HISS gives the Si dangling bond with one Ge, one O and one Si neighbour near the interface of HfO₂/SiO₂ on (001)-oriented Si₀.₇₅Ge₀.₂₅ strained to Si (0.6 Å into the Si0.75Ge0.25 from interface 1, the upper (001) face of Si0.75Ge0.25 against SiO2, total charge 0, reaction: Si• + H2S → Si-SH + H) (remark: one path at one site in one model; the released atom ends up bonded, not free; an end point may not be fully relaxed; more than one step, with one saddle converged; not checked against measurements) a transition-state energy, ETS, with the bare neutral dangling bond and H₂S in the gas phase as the energy zero of 1.37 eV. LC-ωPBE gives near-interface trivalent silicon (two Si back bonds, one O back bond), HfO₂/SiO₂ bilayer on Si(001) (0.6 Å into the Si from interface 1, the upper (001) face of Si against SiO2, total charge 0, reaction: Si• + H2S → Si-SH + H) (remark: one path at one site in one model; the released atom ends up bonded, not free; more than one step, with one saddle converged; not checked against measurements) a transition-state energy, ETS, with the bare neutral dangling bond and H₂S in the gas phase as the energy zero of 1.35 eV.